DFT results

the magnesium monoxide(01-12) surface in R-3m was studied in DFT (r2SCAN), where its valence band maximum below the vacuum level equals 4.79 eV. Experimentally, MgO (Fm-3m) has an ionisation energy of 9.1 eV (UPS).